Task: estimate the BEEF-vdW result for rhombohedral V2Te3 (R-3, rhombohedral) (remark: not the ground state).
Answer: volume 25.6 Å³/atom

Q: What does MACE-MPA-0 (machine-learned potential) give for W2Ru2Cu3Ni (Fmmm)?
A: The volume is 13.3 Å³/atom.

Task: estimate the r²SCAN+rVV10 result for an orthorhombic Ca3CrN3(0 0 1) slab (Cmcm, orthorhombic) (7.5 Å film) (remark: doubtful: it includes the strain energy of another functional's geometry).
Answer: surface energy 1.00 J/m2

Q: What does r2SCAN meta-GGA give for a neutral Ga vacancy in CaIn6Ga (P4/mmm) (32-atom cell, from the pure elements)?
A: The defect formation energy is 0.03 eV.

Q: What does r2SCAN meta-GGA give for a rhombohedral HfZr2NbN4(11-20) slab (R-3m, rhombohedral) (4.8 Å film)?
A: The surface energy is 2.78 J/m2.

Q: What does DFT-LDA give for monoclinic Zr3Cr2N5 (C2/m, monoclinic)?
A: The density of states within about 0.4 eV of the Fermi level is 0.394 states/eV per atom, the spin polarisation near the Fermi level is 3.54 % and the largest spin moment on one atom is 2.540 μB.

Task: estimate the HSE06 hybrid DFT result for the (010) surface of Pt7Cu4 (P-1) (9.2 Å film).
Answer: theoretical band gap 0.00 eV

Task: estimate the r2SCAN meta-GGA result for Si substituting for Cr in CrIr3 (Pm-3m) (1 in 8).
Answer: substitution energy 0.35 eV

Q: What does rMS-RPBEl give for the neutral Sc_Al defect in hexagonal Sc3PtGa2Al3 (P-62m, hexagonal) (27-atom cell, from the pure elements) (remark: doubtful: it includes the strain energy of another functional's geometry)?
A: The defect formation energy is 1.33 eV.

Q: What does HSE06 hybrid DFT give for a rhombohedral ScPt2Zn2Ga2(0001) slab (R-3m, rhombohedral) (20.7 Å film)?
A: The work function is 3.79 eV.

Task: estimate the r2SCAN meta-GGA result for the Cl_O defect (next to 6 Ba) in rhombohedral Ba3NiO4 (R-3c, rhombohedral) (1 in 16).
Answer: lattice constant a 7.944 Å, lattice constant c 16.68 Å, mean distance from the doped site to its 6 nearest neighbours 3.000 Å and change in volume per atom 3.077 %

Task: estimate the optPBE-vdW result for an orthorhombic germanium(IV) sulfide(0 1 0) slab (Fdd2, orthorhombic) (15.0 Å film).
Answer: theoretical smallest direct gap 1.634 eV

Task: estimate the PET-MAD-S 1.6 (machine-learned potential) result for HfWSi (Pnma).
Answer: volume 16.4 Å³/atom

Q: What does HSE12 give for the neutral Ag_Li defect (site 2 of 2) in triclinic Li2AgMnCl6 (P1, triclinic) (30-atom cell)?
A: The theoretical widest gap near the Fermi level is 2.432 eV, the theoretical gap between filled and empty levels is 1.030 eV, the net spin moment of the cell is 12 μB and the largest spin moment on one atom is 3.994 μB.

Task: estimate the rev-vdW-DF2 result for the Pd_Rh defect in cubic ScRhTe (F-43m, cubic) (1 in 8) (remark: doubtful: it includes the strain energy of another functional's geometry).
Answer: substitution energy 0.75 eV

Q: What does HSE06 hybrid DFT give for a tetragonal ScRuCoP2(1 0 0) slab (I-4m2, tetragonal) (5.7 Å film)?
A: The work function is 4.47 eV.

Q: What does DFT (PBEsol) give for a tetragonal ordered SrSe0.8Te0.2(1 0 0) slab (I4/m, tetragonal) (5.0 Å film)?
A: The surface energy is 0.53 J/m2.

Task: estimate the r²SCAN+rVV10 result for a sheet of rhombohedral CoO8Cl2 (R-3, rhombohedral) (1 layer).
Answer: hole mass (harmonic mean over directions) 4.887 m_e and largest spin moment on one atom 2.659 μB

Task: estimate the mBEEF result for monoclinic Ti3RhCo4Ir4 (P2/m, monoclinic) (remark: doubtful: it includes the strain energy of another functional's geometry).
Answer: energy of mixing from Ti3RhCo8 and Ti3RhIr8 in the P2/m structure -20.42 meV/atom

Task: estimate the GLLB-SC result for rhombohedral CdAlSbSe (R3m, rhombohedral).
Answer: theoretical widest gap near the Fermi level 1.020 eV and theoretical gap between filled and empty levels 1.020 eV

Task: estimate the r²SCAN+D4 result for the neutral Ag_As defect in trigonal Ca3Ag3As2Sb (P31m, trigonal) (27-atom cell, from the pure elements) (remark: doubtful: it includes the strain energy of another functional's geometry).
Answer: defect formation energy 3.14 eV

Q: What does HSE06 hybrid DFT give for the (100) surface of PdCu3 (I4/mmm) (9.2 Å film) (remark: doubtful: the k-mesh, or the interpolation on it, may be too coarse)?
A: The work function is 4.57 eV.

Task: estimate the MACE-MPA-0+D3(BJ) (machine-learned potential) result for a monoclinic CuAlSeTe(0 1 0) slab (Cc, monoclinic) (16.3 Å film).
Answer: surface energy 0.56 J/m2

Task: estimate the DFT (PBEsol) result for the W_Mo defect in A15 trimolybdenum silicide (1 in 24).
Answer: density of states within about 0.4 eV of the Fermi level 0.481 states/eV per atom

Task: estimate the r2SCAN meta-GGA result for the Ga_Cr defect in alpha-chromium metal (1 in 32).
Answer: substitution energy 0.01 eV

Task: estimate the HSE06 hybrid DFT result for the neutral Sb_Sc defect (14-fold site) in tetragonal Sc5Sn2Sb (I4/mcm, tetragonal) (32-atom cell, from the pure elements) (remark: doubtful: it includes the strain energy of another functional's geometry).
Answer: defect formation energy 1.79 eV

Task: estimate the BEEF-vdW result for triclinic Zr4Ti3N7 (P-1, triclinic).
Answer: density of states within about 0.4 eV of the Fermi level 0.394 states/eV per atom

Q: What does DFT (PBEsol) give for a hexagonal Hf6CuAs2(10-10) slab (P-62m, hexagonal) (12.7 Å film)?
A: The density of states within about 0.2 eV of the Fermi level is 0.907 states/eV per atom.

Task: estimate the DFT (PBEsol) result for a tetragonal CaMgLa2(1 1 0) slab (P4mm, tetragonal) (5.2 Å film).
Answer: surface energy 0.71 J/m2

Q: What does RPA@r²SCAN give for monoclinic TaW3B4 (Cm, monoclinic)?
A: The energy of formation is -0.48 eV/atom.

Task: estimate the r²SCAN+D3(BJ) result for Bi6S11I (Cm) (far pair).
Answer: interaction energy of the pair (negative for attraction) -0.479 eV

Task: estimate the DFT (PBEsol) result for the (110) surface of Cd2OSe (I-42d) (5.9 Å film).
Answer: electron affinity 4.46 eV